Simulation summary

bare Mo(110) surface, C atom (bonded to 3 H and C; C-C 1.53 Å) of intact adsorbed ZnEt2, coverage 0.89 per nm² by r²SCAN ΔSCF on r²SCAN+rVV10 geometries (remark: not checked against measurements; at best metastable, as a reacted form is lower; a charge-transfer final state, so the main line may lie higher) -> C 1s CLS (reference: C bonded to 3 H and C in gas-phase Et2Zn, work function φ of the adsorbate-free surface added) -1.36 eV, final-state (screening) part of the C 1s shift (relative to C bonded to 3 H and C in gaseous ZnEt2, after adding the adsorbate-free surface's work function) -1.93 eV
[Bi(CH$_3$N$_5$)(OH)(H$_2$O)$_5$]²⁺(aq), distorted pentagonal bipyramidal, singlet, ligand bound by 1 ring N, protonated at ring N; ligand, in any protonation state: 5-aminotetrazolate by ωB97M-V/SMD//B3LYP-D4 with no outer waters -> q$_{IAO}$(Bi) 1.76 e, intrinsic atomic orbital charge on the 5-aminotetrazolate ligand 0.22 e, IAO partial charge of the OH ligand -0.52 e, average net charge per water ligand from IAO population analysis 0.11 e, net atomic charge of the most positive H from IAO population analysis 0.433 e
gas-phase DEA reaction RuClBr$_2$ + e⁻ → RuClBr⁻ + Br by CCSD(T)//ωB97X-D3(BJ) (remark: not checked against measurements) -> thermochemical threshold at 0 K -0.81 eV
bare Si(100), with buckled dimers (p(2×2)) versus dried amorphous SiO2, with strained, exposed Si and 1.4 free OH per nm², initial uptake of methylsilane with no inhibitor, precursor at 10 Pa by transition-state theory on HSE06-D3(BJ)//r²SCAN+rVV10 (no better than guessing on published processes) (remark: r2SCAN+rVV10 missed its lab check on sticking probabilities; first steps on ideal surfaces, not a film's selectivity; one patch of a glass that a learned potential made; the limits are for a further step that takes 1 s or no time; the slab has a lower form; this approach missed its lab check on selectivity; uptake on bare Si may be too low) -> low end of the range for log10 of the rate of uptake on bare silicon normalised to that on dried SiO$_2$ at 500 °C 2.3, low end of the range for log10 of the rate of uptake on bare silicon normalised to that on dried SiO$_2$ at 600 °C 1.2, upper limit of log10 uptake-rate selectivity for bare Si over dried SiO$_2$ at 500 °C 4.3, upper limit of log10 uptake-rate selectivity for bare Si over dried SiO$_2$ at 600 °C 5.5
FSG (SiOF) with 7 at.% F (modeled as Si$_{36}$F$_8$O$_{68}$), reaction Si-F + H2 → Si-H + HF of one molecule with one Si-F bond, at one 1.59 Å bond picked as typical, with the attacked Si bonded to 1 F and 3 O, and the leaving F to 1 Si by PBE0-D3(BJ) on r²SCAN+rVV10 geometries (remark: the glass is a bond-switching model) -> theoretical Γ-point band gap of the cell before the molecule is introduced 8.47 eV, theoretical Γ-point band gap of the supercell in the pre-reaction complex 8.52 eV, theoretical supercell bandgap at the Γ point in the transition state 8.40 eV, theoretical Γ–Γ gap of the periodic cell in the product configuration 8.42 eV
zinc-blende cadmium sulphide (F$\bar{4}$3m), S-site C by r2SCAN (remark: the spin is unsure) -> unpaired-spin count for q = 0 2, unpaired-spin count for q = -1 1, unpaired-spin count for q = -2 0.0, m$_{loc}$(C), q = 0, PAW-sphere projection 0.67 μB, m$_{loc}$(C), q = -1, PAW-sphere projection 0.34 μB
superlattice of alternating (110) layers of rock-salt MgO and BeO, 4 and 2 cation planes in turn, stress-free, space group P21 by r²SCAN+rVV10 (remark: not checked against measurements) -> Be effective coordination number 3, maximum displacement d$_{max}$ of Be from its ideal site 1.05 Å, maximum displacement d$_{max}$ of O from its ideal site 0.48 Å
gaseous SiF2(NCO), name: difluoro(isocyanato)silicon by ωB97M-V//ωB97X-D3(BJ) -> Si 3s character of the added electron's orbital in the geometry-optimised anion 40 %, Si 3p character of the added electron's orbital in the geometry-optimised anion 31 %, F 2p character of the added electron's orbital in the geometry-optimised anion 12 %, N 2p character of the added electron's orbital in the geometry-optimised anion 5 %, fraction of the relaxed anion's excess-electron orbital outside the occupied free-atom shells 5 %, RMS orbital radius of the additional electron in the relaxed negative ion 1.8 Å
monoclinic InAl$_7$N$_8$ (Cm), Al-site Ta, an ordered alloy, on the 4b site with 4 N neighbours at a mean 1.90 Å by r²SCAN with HSE06 band edges (remark: such peaks were too low in GaN) -> emission peak energy for radiative hole capture in charge state +1 2.29 eV
strontium-doped Hf$_{0.5}$Zr$_{0.5}$O$_2$ in the polar Pca2_1 phase, Sr on 3.12% of cation sites with compensating V_O on 1.56% of O sites, (111) film at +2% biaxial strain, one quasi-random Zr16Hf15SrO63 cell, single domain, axis 1 the long one and 3 along the polarization as counted from fluorite by r2SCAN (remark: not checked against measurements) -> e$_{33}$ -1.36 C/m2, e$_{31}$ -2.67 C/m2, e$_{32}$ -1.93 C/m2, e$_{15}$ -0.52 C/m2, e$_{24}$ 0.57 C/m2
conversion of adsorbed C5H4Et and one O adatom into the adsorbates cyclo[C(CHCH$_3$)CHCHCHCH] and OH on Ir(111) by harmonic transition-state theory on RPBE//rev-vdW-DF2 (remark: the barrier may be too low, as DFT didn't follow the whole path) -> log₁₀(k$_1$/s⁻¹), forward step, per site with θ = 1 for each adsorbed reactant, T = 200 °C 3.4, log₁₀(k$_1$/s⁻¹), forward step, per site with θ = 1 for each adsorbed reactant, T = 300 °C 5.1, log₁₀(k$_1$/s⁻¹), forward step, per site with θ = 1 for each adsorbed reactant, T = 400 °C 6.3, lg(k$_{rev}$/s⁻¹) at 300 °C, site-normalised, unit coverages 3.8
Σ5 (210)[001] symmetric tilt coincidence-site-lattice boundary in CsCl-type NiAl with Zr occupying the Ni site, substituting for Ni 1.6 Å from the boundary plane, one solute atom per 0.73 nm² by r2SCAN (remark: not checked against measurements; a lower, rearranged form isn't counted) -> solute binding energy relative to a substitutional site in bulk NiAl, negative if bound -1.11 eV